Computed values

| compound | symmetry | method | result |
|---|---|---|---|
| Ba2PtGe | R3m | r2SCAN+rVV10 | 4p-projected electron count per Ge site in the occupied bands 3.6; normalized first moment of the occupied Ge 4p projected density of states about E$_{F}$ -2.32 eV |
| Sc2Fe5GeB2 | P4/mbm | DFT (r2SCAN) | 4p-projected electron count per Ge site in the occupied bands 3.2; normalized first moment of the occupied Ge 4p projected density of states about E$_{F}$ -3.96 eV; 2p-projected electron count per B site in the occupied bands 2.7; normalized first moment of the occupied B 2p projected density of states about E$_{F}$ -3.98 eV |
| Fe$_{4}$Pt$_{5}$Ga | P4/mmm, No. 123 | DFT (r2SCAN) | 3d-projected electron count per Fe site in the occupied bands 6.5; normalized first moment of the occupied Fe 3d projected density of states about E$_{F}$ -3.35 eV; 5d-projected electron count per Pt site in the occupied bands 9.0; normalized first moment of the occupied Pt 5d projected density of states about E$_{F}$ -3.93 eV; 4s-projected electron count per Ga site in the occupied bands 1.0; normalized first moment of the occupied Ga 4s projected density of states about E$_{F}$ -8.34 eV |
| MgCd$_{2}$O$_{3}$ | Cmc2$_{1}$, No. 36 | DFT (r2SCAN) | 4d-projected electron count per Cd site in the occupied bands 9.9; occupied Cd 4d band center relative to the valence band maximum -6.19 eV; 2p-projected electron count per O site in the occupied bands 5.4; occupied O 2p band center relative to the valence band maximum -1.57 eV |
| La3Au2N | C2/c | DFT (r2SCAN) | 5d-projected electron count per La site in the occupied bands 1.9; normalized first moment of the occupied La 5d projected density of states about E$_{F}$ -2.47 eV; 4f-projected electron count per La site in the occupied bands 0.2; normalized first moment of the occupied La 4f projected density of states about E$_{F}$ -2.60 eV; 5d-projected electron count per Au site in the occupied bands 9.6; normalized first moment of the occupied Au 5d projected density of states about E$_{F}$ -4.91 eV |
| CoRh$_{2}$Ga$_{8}$ | C2/m, No. 12 | DFT (r2SCAN) | 3d-projected electron count per Co site in the occupied bands 8.0; normalized first moment of the occupied Co 3d projected density of states about E$_{F}$ -1.73 eV; 4d-projected electron count per Rh site in the occupied bands 8.4; normalized first moment of the occupied Rh 4d projected density of states about E$_{F}$ -2.90 eV; 4s-projected electron count per Ga site in the occupied bands 1.0; normalized first moment of the occupied Ga 4s projected density of states about E$_{F}$ -6.74 eV |
| LaRuGa$_{5}$ | P4/mmm, No. 123 | DFT (r2SCAN) | 4s-projected electron count per Ga site in the occupied bands 1.1; normalized first moment of the occupied Ga 4s projected density of states about E$_{F}$ -6.07 eV; 4p-projected electron count per Ga site in the occupied bands 1.8; normalized first moment of the occupied Ga 4p projected density of states about E$_{F}$ -3.09 eV |
| CeAmPo$_{6}$ | Amm2, No. 38 | r2SCAN+rVV10 | 5f-projected electron count per Am site in the occupied bands 6.7; normalized first moment of the occupied Am 5f projected density of states about E$_{F}$ -0.54 eV; 6p-projected electron count per Po site in the occupied bands 4.1; normalized first moment of the occupied Po 6p projected density of states about E$_{F}$ -2.43 eV |
| HfZrZn$_{2}$Al | Amm2, No. 38 | DFT (r2SCAN) | 3p-projected electron count per Al site in the occupied bands 2.6; normalized first moment of the occupied Al 3p projected density of states about E$_{F}$ -2.65 eV |
| C$_{14}$H$_{14}$O$_{6}$ | P$\bar{1}$, No. 2 | r2SCAN+rVV10 | 2p-projected electron count per C site in the occupied bands 2.6; occupied C 2p band center relative to the valence band maximum -5.60 eV; 1s-projected electron count per H site in the occupied bands 0.6; occupied H 1s band center relative to the valence band maximum -5.67 eV; 2p-projected electron count per O site in the occupied bands 4.4; occupied O 2p band center relative to the valence band maximum -4.84 eV |
| Cu2MnO4 | I41/amd | r2SCAN+U | 3d-projected electron count per Cu site in the occupied bands 9.1; occupied Cu 3d band center relative to the valence band maximum -4.11 eV; 3d-projected electron count per Mn site in the occupied bands 5.1; occupied Mn 3d band center relative to the valence band maximum -2.64 eV; 2p-projected electron count per O site in the occupied bands 5.0; occupied O 2p band center relative to the valence band maximum -3.49 eV |
| K$_{3}$(B$_{12}$H$_{12}$)I | R$\bar{3}$m, No. 166 | DFT (r2SCAN) | 3p-projected electron count per K site in the occupied bands 6.0; occupied K 3p band center relative to the valence band maximum -12.42 eV; 2p-projected electron count per B site in the occupied bands 2.5; 1s-projected electron count per H site in the occupied bands 1.0; occupied H 1s band center relative to the valence band maximum -3.14 eV; 5p-projected electron count per I site in the occupied bands 5.7 |